First-principles data

Q: What does LDA give for chalcopyrite Ga₀.₅Al₀.₅N (-0.75% biaxial strain in the (001) plane)?
A: The computed lowest direct bandgap is 3.135 eV.

Q: What does HSE06 give for orthorhombic Ta₂NbSi [Ama2, orthorhombic] (remark: doubtful: the cell and its end members may not have kept one structure)?
A: The mixing enthalpy with respect to Pm3̄n Nb₃Si and Pm3̄n Ta₃Si is -5.657 meV per atom.

Q: What does optB88-vdW give for orthorhombic SrCu₂GaSn [Imm2, orthorhombic]?
A: The formation enthalpy is -0.26 eV per atom.

Task: estimate the PBEsol result for trigonal Zr₃AlCN [P3̄m1, trigonal] (remark: without LO-TO splitting).
Answer: highest phonon wavenumber at q = 0 (without LO–TO splitting) 611 cm⁻¹

Task: estimate the mBEEF result for tetragonal CuAuIn₄ [P4/mmm, tetragonal].
Answer: cell volume per atom 22.0 A^3/atom

Task: estimate the SCAN result for rhombohedral CaBi₂HfO₆ [R3, rhombohedral] (remark: doubtful).
Answer: hole eff. mass (directional harmonic avg.) 3.726 m₀

Task: estimate the PET-OMat-S (machine-learned potential) result for orthorhombic ZnCdHg₂SeTe₃ [Pmm2, orthorhombic].
Answer: bulk modulus K 37 GPa

Q: What does SevenNet-l3i5 (machine-learned potential) give for Zr3TiN [Pm-3m]?
A: The shear modulus (VRH average) is 35.34 GPa, the E_Hill is 97.29 GPa, the elastic stiffness coefficient c11 is 204.6 GPa, the elastic stiffness coefficient c12 is 94.47 GPa, the elastic stiffness coefficient c44 is 26.07 GPa and the Poisson's ratio ν_H in the Hill approximation is 0.376.

Q: What does r2SCAN+rVV10 give for trigonal Hf₃TaP₄ [P3m1, trigonal]?
A: The computed E_gap is 0.00 eV.

Task: estimate the rMGGAC result for tetragonal MgAuZn₂Se₄ [I4̄2m, tetragonal].
Answer: mean density of states in a window of roughly ±0.2 eV centred on E_F 0.621 states/eV per atom

Q: What does r2SCAN give for tetragonal LaPtSi₃ [I4mm, tetragonal] (on the lattice of LaPtGe3)?
A: The lowest optical phonon frequency at Γ (imaginary shown as negative) is 78.46 cm⁻¹.

Task: estimate the PBEsol result for hexagonal NaGaGe [P6₃/mmc, hexagonal].
Answer: cell volume per atom 23.2 A^3/atom